Computed values

Compound & Space group & Case & expt. & Theory & Remark & Result \\
\hline
Ru$_2$ZrSc & No. 225 & (110)-oriented surface, d$_{slab}$ = 4.5 Å & - & WC & - & mean density of states in a window of roughly ±0.2 eV centred on E$_F$ 1.157 states/eV per atom \\
Ni$_{10}$ScLa & No. 47 & - & - & PBEsol & - & mean density of states in a window of roughly ±0.4 eV centred on E$_F$ 1.196 states/eV per atom; spin polarisation near the Fermi level -24.36 %; highest spin moment of any atom 0.374 μB \\
Au3Cu2 & C2/m & (001) surface, 4.5 Å film & Cu0.4Au0.6 (alloy): mean surface energy = 0.91 J/m² (1123 K) & EAM (force field) & - & specific surface energy 1.80 J/m2 \\
AlMg$_3$Ba$_2$Ge$_4$ & No. 115 & As substituting for Ge (site 1 of 3), 5% As-doped & - & r2SCAN & doubtful: the cells may differ in a second way, such as a distortion that only some of them made, so their differences needn't come from the stated change & mean density of states in a window of roughly ±0.4 eV centred on E$_F$ 0.193 states/eV per atom \\
Zn$_5$Co$_2$La & - & (010) slab, ~7 Å thick, indexed on the ordered crystal's axes, outermost Zn replaced by Cd & - & PBEsol & - & electron work function 3.94 eV \\
ZnTi$_8$Sb$_2$ & No. 12 & - & - & r2SCAN & - & shortest interatomic contact 2.745 Å \\
Pd6AlSn2 & P-62m & (10-10) surface, 12.1 Å film & - & r2SCAN & - & calculated VBM–CBM gap 0.00 eV \\
Al$_3$Cu$_3$Ni$_2$ & No. 189 & (10$\bar{1}$0)-oriented surface, d$_{slab}$ = 11.2 Å & - & HSE06 & - & electron work function 4.54 eV \\
Ba5Ga2Bi5 & C2/m & - & - & HISS & - & mean density of states in a window of roughly ±0.4 eV centred on E$_F$ 0.319 states/eV per atom \\
BaCu8P4 & P-1 & Zn substituting for Cu (11-fold site), 1 in 16 & - & r2SCAN+SOC & doubtful: it includes the strain energy of another functional's geometry & substitutional energy 0.10 eV \\
VCrCsCl$_6$ & No. 149 & (11$\bar{2}$0)-oriented surface, d$_{slab}$ = 12.4 Å & - & HSE06 & - & highest spin moment of any atom 3.536 μB \\
SnV$_3$Ta$_2$ & No. 194 & - & - & HSEsol & - & mean density of states in a window of roughly ±0.4 eV centred on E$_F$ 0.839 states/eV per atom; single-crystal elastic constant C11 194.6 GPa; single-crystal elastic constant C12 149.9 GPa; single-crystal elastic constant C13 205.8 GPa; single-crystal elastic constant C33 318.4 GPa; single-crystal elastic constant C44 -39.17 GPa \\